{"formula": "hexagonal Li₄BaSb₂", "sg": "P6₃/mmc", "case": "temperature: 600, bands: hse06, doping: 20", "xc": "Boltzmann transport at a constant relaxation time (r2SCAN's bands fitted to HSE06's, with spin-orbit coupling)", "S (p-type, 10²⁰ cm⁻³, 600 K, constant τ) [μV/K]": 168, "inertial (conductivity) effective mass at 600 K with 10²⁰ holes/cm³ [m_e]": 0.70, "p-type Fermi surface complexity factor Nv*K* at 10²⁰ cm⁻³ and 600 K": 1.2, "maximum p-type power factor at 600 K (τ = 10 fs) [μW/(cm K²)]": 15.6, "maximum p-type power factor along the best axis at 600 K (τ = 10 fs) [μW/(cm K²)]": 17.6, "p-type PF_best/PF_worst at 600 K and the optimal doping for the best axis": 1.5}
{"formula": "monoclinic BiSbI₂", "sg": "C2/m", "case": "temperature: 600, bands: hse06, doping: 20", "xc": "Boltzmann transport at a constant relaxation time (r2SCAN's bands fitted to HSE06's, with spin-orbit coupling)", "S (p-type, 10²⁰ cm⁻³, 600 K, constant τ) [μV/K]": 165, "inertial (conductivity) effective mass at 600 K with 10²⁰ holes/cm³ [m_e]": 0.88, "p-type Fermi surface complexity factor Nv*K* at 10²⁰ cm⁻³ and 600 K": 0.8, "maximum p-type power factor at 600 K (τ = 10 fs) [μW/(cm K²)]": 8.8, "maximum p-type power factor along the best axis at 600 K (τ = 10 fs) [μW/(cm K²)]": 16.1, "p-type PF_best/PF_worst at 600 K and the optimal doping for the best axis": 5.2}
{"formula": "rock-salt lead telluride", "sg": "Fm3̄m", "case": "temperature: 600, bands: hse06, doping: 20", "xc": "Boltzmann transport at a constant relaxation time (r2SCAN's bands fitted to HSE06's, with spin-orbit coupling)", "S (p-type, 10²⁰ cm⁻³, 600 K, constant τ) [μV/K]": 223, "inertial (conductivity) effective mass at 600 K with 10²⁰ holes/cm³ [m_e]": 0.16, "p-type Fermi surface complexity factor Nv*K* at 10²⁰ cm⁻³ and 600 K": 22.4, "maximum p-type power factor at 600 K (τ = 10 fs) [μW/(cm K²)]": 139.9, "maximum p-type power factor along the best axis at 600 K (τ = 10 fs) [μW/(cm K²)]": 139.9, "p-type PF_best/PF_worst at 600 K and the optimal doping for the best axis": 1.0}
{"formula": "rhombohedral K₃Cu₃As₂", "sg": "R3̄m", "case": "temperature: 600, bands: hse06, doping: 20", "xc": "Boltzmann transport at a constant relaxation time (r2SCAN's bands fitted to HSE06's, with spin-orbit coupling)", "S (p-type, 10²⁰ cm⁻³, 600 K, constant τ) [μV/K]": 357, "inertial (conductivity) effective mass at 600 K with 10²⁰ holes/cm³ [m_e]": 1.35, "p-type Fermi surface complexity factor Nv*K* at 10²⁰ cm⁻³ and 600 K": 4.6, "maximum p-type power factor at 600 K (τ = 10 fs) [μW/(cm K²)]": 50.7, "maximum p-type power factor along the best axis at 600 K (τ = 10 fs) [μW/(cm K²)]": 81.0, "p-type PF_best/PF_worst at 600 K and the optimal doping for the best axis": 2.3}
{"formula": "KTaTe2", "sg": "P63/mmc", "case": "temperature: 600, bands: hse06, doping: 20", "xc": "Boltzmann transport at a constant relaxation time (r2SCAN's bands fitted to HSE06's, with spin-orbit coupling)", "S (p-type, 10²⁰ cm⁻³, 600 K, constant τ) [μV/K]": 124, "inertial (conductivity) effective mass at 600 K with 10²⁰ holes/cm³ [m_e]": 0.41, "p-type Fermi surface complexity factor Nv*K* at 10²⁰ cm⁻³ and 600 K": 1.4, "maximum p-type power factor at 600 K (τ = 10 fs) [μW/(cm K²)]": 11.7, "maximum p-type power factor along the best axis at 600 K (τ = 10 fs) [μW/(cm K²)]": 17.2, "p-type PF_best/PF_worst at 600 K and the optimal doping for the best axis": 11.3}
{"formula": "Cs2CaH4", "sg": "I4/mmm", "case": "temperature: 600, bands: hse06, doping: 20", "xc": "Boltzmann transport at a constant relaxation time (r2SCAN's bands fitted to HSE06's, with spin-orbit coupling)", "S (p-type, 10²⁰ cm⁻³, 600 K, constant τ) [μV/K]": 309, "inertial (conductivity) effective mass at 600 K with 10²⁰ holes/cm³ [m_e]": 1.52, "p-type Fermi surface complexity factor Nv*K* at 10²⁰ cm⁻³ and 600 K": 2.2, "maximum p-type power factor at 600 K (τ = 10 fs) [μW/(cm K²)]": 26.9, "maximum p-type power factor along the best axis at 600 K (τ = 10 fs) [μW/(cm K²)]": 38.1, "p-type PF_best/PF_worst at 600 K and the optimal doping for the best axis": 8.5}
{"formula": "hexagonal Li₄SrSb₂", "sg": "P6₃/mmc", "case": "temperature: 600, bands: hse06, doping: 20", "xc": "Boltzmann transport at a constant relaxation time (r2SCAN's bands fitted to HSE06's, with spin-orbit coupling)", "S (p-type, 10²⁰ cm⁻³, 600 K, constant τ) [μV/K]": 151, "inertial (conductivity) effective mass at 600 K with 10²⁰ holes/cm³ [m_e]": 0.59, "p-type Fermi surface complexity factor Nv*K* at 10²⁰ cm⁻³ and 600 K": 1.2, "maximum p-type power factor at 600 K (τ = 10 fs) [μW/(cm K²)]": 23.1, "maximum p-type power factor along the best axis at 600 K (τ = 10 fs) [μW/(cm K²)]": 40.6, "p-type PF_best/PF_worst at 600 K and the optimal doping for the best axis": 2.3}
{"formula": "rhombohedral K₂NaCu₃As₂", "sg": "R3̄m", "case": "temperature: 600, bands: hse06, doping: 20", "xc": "Boltzmann transport at a constant relaxation time (r2SCAN's bands fitted to HSE06's, with spin-orbit coupling)", "S (p-type, 10²⁰ cm⁻³, 600 K, constant τ) [μV/K]": 394, "inertial (conductivity) effective mass at 600 K with 10²⁰ holes/cm³ [m_e]": 1.75, "p-type Fermi surface complexity factor Nv*K* at 10²⁰ cm⁻³ and 600 K": 4.8, "maximum p-type power factor at 600 K (τ = 10 fs) [μW/(cm K²)]": 60.2, "maximum p-type power factor along the best axis at 600 K (τ = 10 fs) [μW/(cm K²)]": 95.2, "p-type PF_best/PF_worst at 600 K and the optimal doping for the best axis": 2.2}
{"formula": "rhombohedral KYTe₂", "sg": "R3̄m", "case": "temperature: 600, bands: hse06, doping: 20", "xc": "Boltzmann transport at a constant relaxation time (r2SCAN's bands fitted to HSE06's, with spin-orbit coupling)", "S (p-type, 10²⁰ cm⁻³, 600 K, constant τ) [μV/K]": 133, "inertial (conductivity) effective mass at 600 K with 10²⁰ holes/cm³ [m_e]": 0.52, "p-type Fermi surface complexity factor Nv*K* at 10²⁰ cm⁻³ and 600 K": 1.1, "maximum p-type power factor at 600 K (τ = 10 fs) [μW/(cm K²)]": 9.6, "maximum p-type power factor along the best axis at 600 K (τ = 10 fs) [μW/(cm K²)]": 13.7, "p-type PF_best/PF_worst at 600 K and the optimal doping for the best axis": 10.5}